Compound, Space group, Case, Theory, Remark, Result
dititanium nitride, P42/mnm, "dissolved Ag, Δμi ≤ 0 and vacancy E_f ≥ 0 as the only bounds on the rich limits, no limits from other compounds", r2SCAN, this method missed its lab check; this route is in doubt, "equilibrium Ea for Ti-vacancy-assisted diffusion from the ground-state site, Ti-rich 5.56 eV; equilibrium activation energy Q for diffusion via Ti vacancies in the N-rich limit, measured from its lowest-energy site 3.36 eV"
pentatitanium trisilicide, P63/mcm, "dissolved Cu, Δμi ≤ 0 and vacancy E_f ≥ 0 as the only bounds on the rich limits, no limits from other compounds", PBEsol on r2SCAN geometries, the same calculation in r2SCAN missed its lab check, "equilibrium Ea for Ti-vacancy-assisted diffusion from the ground-state site, Ti-rich 6.93 eV; equilibrium activation energy Q for diffusion via Ti vacancies in the Si-rich limit, measured from its lowest-energy site 3.98 eV"
titanium disilicide, Fddd, "dissolved Ni, Δμi ≤ 0 and vacancy E_f ≥ 0 as the only bounds on the rich limits, no limits from other compounds", RPBE on r2SCAN geometries, the same calculation in r2SCAN missed its lab check; this route is in doubt, "equilibrium Ea for Ti-vacancy-assisted diffusion from the ground-state site, Ti-rich 8.95 eV; equilibrium activation energy Q for diffusion via Ti vacancies in the Si-rich limit, measured from its lowest-energy site 5.66 eV"